Simulation summary

Q: What does optB88-vdW//rev-vdW-DF2 give for CoH(PF3)/CoAl(110) with mixed Al/Co termination (remark: the same calculation in rev-vdW-DF2 missed its lab check; a ligand is bound by another atom than usual; the program warned about an electronic state; some starts fell apart, so it may be short-lived)?
A: The formation energy (against Co(s), HF(g), PH3(g) and H2(g)) is -2.46 eV.

Task: estimate the PBEsol result for perovskite SrTiO3 with 3 Ba for Sr in 4 formula units (lowest arrangement found, (001) film at +2% biaxial strain, space group Pmm2, pseudocubic axes a ≤ b, single domain at 0 K and fixed strain) (remark: the same calculation in r2SCAN+rVV10 missed its lab check; for one orientation of the dopants; the cell is polar, so this may be a frozen ferroelectric's response; omits the quantum motion that keeps real SrTiO3 non-polar).
Answer: permittivity between fields of ±1 MV/cm (normal to the film) 106, polarization induced by 1 MV/cm (normal to the film) 9.33 μC/cm² and energy density stored at 1 MV/cm (normal to the film) 4.37 J/cm³

Q: What does PBEsol give for randomly placed interstitial N atoms in Al1 Ir1 [Pm-3m] (defect-to-lattice-site ratio 6.1:100, DFT site search used to set the initial position) (remark: the interstitials may not be on their most stable site; many interstitials left their starting site; a cell changed shape, which a film might not allow; not fully relaxed)?
A: The typical distance from N to the nearest N is 3.10 Å, the typical distance from N to the nearest Al is 1.86 Å, the typical distance from N to the nearest Ir is 2.01 Å, the typical distance from Al to the nearest Al is 2.91 Å, the typical distance from Al to the nearest Ir is 2.50 Å and the typical distance from Ir to the nearest Ir is 2.91 Å.

Task: estimate the PBE0-D3(BJ) result for gaseous MoO2(iPr-amd)2 (iPr-amd: N,N'-diisopropylacetamidinato).
Answer: Mo-O distance (centre to ligand) 1.686 Å, shortest Mo-N distance (centre to ligand) 2.077 Å, longest Mo-N distance (centre to ligand) 2.326 Å, intrinsic atomic orbital charge on the central Mo 1.69 e and Bader charge on the central Mo 2.64 e

Q: What does PBEsol give for Sc on Ga's site next to a vacancy of Ga in β-Ga2O3 [C2/m] (in the lowest form on its migration path) (remark: depends on the cell's size; a rival form or path lies close; not checked against measurements)?
A: The relaxation volume (charge -3, Fermi level at the valence band top) is 8.7 Å³ and the relaxation volume (charge -3, Fermi level at the conduction band bottom) is -13.2 Å³.

Task: estimate the ωB97M-V/SMD//B3LYP-D4 with no outer waters result for the aqueous conversion of [TaCl2(OH)4]⁻ (octahedral, singlet) to [TaOCl2(OH)2]⁻ (square pyramidal, singlet) (water in the balanced reaction taken as liquid) (remark: not checked against measurements).
Answer: standard Gibbs energy change at 25 °C 17.1 kJ/mol

Task: estimate the rev-vdW-DF2 result for the band of the scissor of PH2 bonded to Si (one mode per cell) at the reacting site after the step PH3(g) → PH2* + H* (at the two atoms of one dimer (bare Si and bare Si)) on adsorbate-free Si(001)-(2x1) (computational cell 2.4 nm² in area) (remark: the product may have lower forms).
Answer: harmonic wavenumber 1044 cm-1

Q: What does PW6B95-D3(BJ)//ωB97X-D3(BJ) give for the gas-phase ligand exchange Nb(CH3)3Cl2 + Si2H6 → NbH(CH3)3Cl + SiH3SiH2Cl (remark: not checked against measurements)?
A: The activation enthalpy at 298 K (from separated reactants, singlet path) is 89.0 kJ/mol.

Q: What does scalar-relativistic PBE0 give for an isolated pair of neutral Xe and Ta atoms (lowest electronic state found, relative to the separate atoms) (remark: not checked against measurements)?
A: The interaction energy (0.9 Å apart) is 486.7 eV, the interaction energy (1 Å apart) is 315.0 eV and the interaction energy (1.1 Å apart) is 208.0 eV.

Q: What does ωB97M-V without VV10//ωB97X-D3(BJ) give for gaseous FeI(CO) (name: carbonyliodoiron) (remark: not checked against measurements)?
A: The mean static electronic polarizability is 13.3 Å³.

Q: What does r2SCAN give for the S-for-Sc substitution at the coincidence-type interphase boundary between (111)-oriented Al3Sc and (0001)-oriented Ru (substituting on the most compressed Sc site, one solute atom per 0.87 nm², matched at 3:13 surface cells, rotated by 16.1°, Ru strained by 2.7% and 2.7%) (remark: not checked against measurements; an idealized interface, with no sites tried inside the Ru)?
A: The segregation energy from a substitutional site in bulk Al3Sc (negative if bound) is -1.33 eV.

Q: What does transition-state theory on HSE06-D3(BJ)//r²SCAN+rVV10 give for the reaction O-HfCl3* + OH → O-HfCl2(OH)* + Cl (ligand's substitution by a radical; following O-H* + HfCl4 → O-HfCl3* + HCl; the grafted Hf is bonded to one O and one OH of the surface) on α-cristobalite SiO2(101) with single silanols (one OH per surface Si) at 4.9 per nm² (slab model with a 1.63 nm² lateral cell) (remark: not checked against measurements; a lower path may exist; an electron probably moves on adsorption; the products lie above the transition state; the saddle may be that of another motion; the surface has already gained unpaired spins)?
A: The log10 of the rate constant of crossing the barrier in s⁻¹ (from the adsorbed state, 100 °C) is 4.3, the log10 of the rate constant of crossing the barrier in s⁻¹ (from the adsorbed state, 200 °C) is 5.9, the log10 of the rate constant of crossing the barrier in s⁻¹ (from the adsorbed state, 300 °C) is 7.0 and the log10 of the rate constant of crossing the barrier in s⁻¹ (from the adsorbed state, 400 °C) is 7.7.

Task: estimate the ωB97M-V//ωB97X-D3(BJ) result for the gas-phase dissociative ionization e⁻ + SnH(NMe2) → SnH⁺ + NMe2 + 2 e⁻ (remark: not checked against measurements).
Answer: thermochemical threshold energy at 0 K 9.91 eV

Task: estimate the rev-vdW-DF2 result for MoOCl3 on O-precovered Mo(110) (5.3 O/nm²) (slab area 1.12 × 10⁻¹⁴ cm² per cell) (remark: this method missed its lab check on clean surfaces; it may split as it lands; an adsorbed state may be short-lived).
Answer: change in adsorption energy from the clean surface (positive if weaker) 1.03 eV

Task: estimate the HSE06 result for the vacancy–hydrogen complex (V_Ga–H_i) in zincblende gallium phosphide [F-43m] (most stable geometry for each charge state) (remark: not checked against measurements).
Answer: relaxation volume (charge 0) -2.5 Å³, slope of the formation energy with tensile biaxial strain in the (001) plane (charge 0) 16 meV/%, slope of the formation energy with tensile strain under uniaxial stress along [110] (charge 0, minimum over orientations) -9 meV/% and slope of the formation energy with tensile strain under uniaxial stress along [110] (charge 0, maximum over orientations) 24 meV/%

Task: estimate the r²SCAN-D4/SMD//B3LYP-D4 with no outer waters result for the aqueous equilibrium [Fe(NO3)2(H2O)4]⁺ + NO3⁻ ⇌ [Fe(NO3)3(H2O)2] + 2 H2O (ligand, in any protonation state: nitrate) (remark: the same calculation in ωB97M-V/SMD missed its lab check; the method's mean absolute error on like measurements is 8.8 log units).
Answer: log10 of the binding constant at 25 °C 7.5

Task: estimate the r2SCAN result for a Ga atom (bonded to 5 O at 1.85 to 2.07 Å) (the lower in coupling of 2 such) in amorphous In-Ga oxide (In:Ga = 1:5) (defect-free, quenched sample 1) (remark: such values missed their lab check; a learned potential made the glass).
Answer: quadrupole coupling C_Q of ⁷¹Ga -21.8 MHz and field-gradient asymmetry η 0.87

Q: What does harmonic transition-state theory on rev-vdW-DF2 give for the reaction Al(acac)I2* → Al(acac)I* + I* on Al-terminated θ-CuAl2(001) (acac: acetylacetonate) (remark: this method missed its lab check on barriers)?
A: The log10 of the reaction probability per collision from the gas (300 °C) is 0.0.

Task: estimate the r2SCAN result for an O atom (bonded to 2 Ga and 1 Zn; 3.56 Å from the defect) at interstitial H (charge -1; as H on metal; nearest metals Ga at 1.6 Å, Ga at 2.2 Å, Ga at 3.0 Å, Zn at 3.1 Å and Zn at 3.3 Å) in amorphous Ga-Zn oxide (Ga:Zn = 1:1) (remark: such values missed their lab check; a learned potential made the glass; usually not the lowest form at this charge).
Answer: quadrupole coupling C_Q of ¹⁷O 5.36 MHz and field-gradient asymmetry η 0.45

Q: What does rev-vdW-DF2 give for CCHCHCCCHC* → CHCHCCCHC* + C* on Ir(211) (remark: this method missed its lab check)?
A: The activation barrier from the adsorbed reactant is 1.11 eV.

Task: estimate the HSE06 result for wurtzite AlN with Ca on 18.8% of the cation sites and compensating vacancies on 6.25% of the N sites (zero stress, one Al39Ca9N45 special quasirandom structure (SQS)) (remark: this method missed its lab check).
Answer: calculated band gap (counting any defect levels) 1.86 eV

Q: What does TASK give for V_N near the interfaces of SiO2 on polar-terminated GaN (3.9 Å into GaN from interface 1, Ga-face GaN (0001) / SiO2, 4-fold Ga coordination) (remark: one site in one model; shallow levels aren't counted)?
A: The stable charge with the Fermi level at the VBM of GaN is 3 e and the stable charge with the Fermi level at the CBM of GaN is -1 e.

Q: What does transition-state theory on rev-vdW-DF2//r²SCAN+rVV10 give for the reaction [C6H5N]H* + Ta(NtBu)(NMe2)3 → [C6H5N]Ta(NtBu)(NMe2)2* + HNMe2 (Ta(NtBu)(NMe2)3 = (tert-butylimido)tris(dimethylamido)tantalum) at a full inhibitor layer of aniline (bound by aniline → C6H6N* + ½ H2; 1.9 per nm²) on bare Ru(0001) (1.57 nm² cell, gas at 10 Pa) (remark: not checked against measurements; with estimated vibrations)?
A: The log10 of the net rate per site in s⁻¹, ignoring competing reactions (150 °C) is -4.0, the log10 of the net rate per site in s⁻¹, ignoring competing reactions (250 °C) is -4.6 and the log10 of the net rate per site in s⁻¹, ignoring competing reactions (350 °C) is -4.9.

Q: What does ωB97M-V//ωB97X-D3(BJ) give for the gas-phase EI fragmentation BiF5 + e⁻ → [BiF4]⁺ + F + 2e⁻ (remark: not checked against measurements)?
A: The thermochemical threshold energy at 0 K is 13.83 eV.

Q: What does LAK on r²SCAN geometries give for B-doped Si3Ge (P-4m2, 3.12% of Ge sites substituted, 3.8×10²⁰ cm⁻³) (ordered alloy, periodic dopants in charge state q = 0, undoped lattice parameters from r2SCAN, w/o SOC) (remark: the same calculation in HSE06 missed its lab check)?
A: The calculated change in the band gap (undoped host with as many holes in jellium) is 0.007 eV, the optical effective mass (undoped host with as many holes in jellium) is 0.340 m_e and the unscreened plasma energy (undoped host with as many holes in jellium) is 1.24 eV.

Task: estimate the B2GP-PLYP-D3(BJ)//ωB97X-D3(BJ) result for gaseous CH2I2 (name: diiodomethane).
Answer: vertical ionization energy 9.12 eV

Task: estimate the LDA on r²SCAN+rVV10 geometries result for the ZrN/GaN/ZrN stack in short circuit ((0001)-oriented wurtzite film, N-terminated (111) electrodes) (single-domain film of 8 cation layers, sharp interfaces, rocksalt ZrN electrodes strained to the film lattice) (remark: not checked against measurements; carriers spilled into the film in r2SCAN+rVV10, so barriers and fields reflect a pinned band edge, not the interface).
Answer: out-of-plane electric field in the film (negative if it opposes the polarization) 6.1 MV/cm

Task: estimate the r²SCAN on HSE06 geometries result for a gold substitutional on hafnium in m-hafnium oxide (charge +2, spin 1/2, about C1 symmetry, nucleus: Au with 6 O at 1.96 to 2.07 Å, part of the defect, 2.86 Å from the atom with the most spin).
Answer: net spin on the atom (in its Voronoi cell) -0.002 electrons

Q: What does r²SCAN+rVV10+SOC give for a vacancy of As beside a vacancy of As in free-standing monolayer arsenene (buckled honeycomb) (remark: such values missed their lab check)?
A: The transition level above valence band (-1/-2) is 2.54 eV, the transition level below conduction band (-1/-2) is -0.75 eV and the transition level relative to the vacuum level (-1/-2) is -3.00 eV.

Q: What does HSE06 give for interstitial H in amorphous In-Ga-Zn-O with an In:Ga:Zn atomic ratio of 2:1:1 (sample #6 (171 atoms), Fermi level at the CBM, relative to ½H2) (remark: a learned potential made the glass; the activation energy is too high, to judge by measurements)?
A: The lowest formation energy plus long-range migration barrier (charge +1) is 0.11 eV.

Q: What does r2SCAN give for an O vacancy with added NH near the interface of HfO2/SiO2 on Si0.75Ge0.25(001) strained to Si (on the amorphous SiO2 side, 0.1 Å from interface 1 between SiO2 and the top (001) face of Si0.75Ge0.25) (remark: one site in one model; not checked against measurements)?
A: The passivation reaction energy (negative if exothermic) exchanging atoms with N2 molecules and H2 molecules (Fermi level at mid-gap of Si0.75Ge0.25) is -1.97 eV and the passivation reaction energy (negative if exothermic) from NH3, releasing H2 (Fermi level at mid-gap of Si0.75Ge0.25) is -0.98 eV.

Q: What does transition-state theory with Eckart tunneling on PBE0-D3(BJ)//ωB97X-D3(BJ) give for the protolytic ligand substitution of MoF6(g) with (CH3)2NNH2(g) that produces Mo(CH3N(CH3)NH)F5(g) and releases HF(g) (remark: the same calculation in ωB97M-V missed its lab check on rates)?
A: The log10 of the rate constant in cm³ molecule⁻¹ s⁻¹ (100 °C, high-pressure limit) is -19.6, the log10 of the rate constant in cm³ molecule⁻¹ s⁻¹ (200 °C, high-pressure limit) is -18.8, the log10 of the rate constant in cm³ molecule⁻¹ s⁻¹ (300 °C, high-pressure limit) is -18.2 and the log10 of the rate constant in cm³ molecule⁻¹ s⁻¹ (400 °C, high-pressure limit) is -17.7.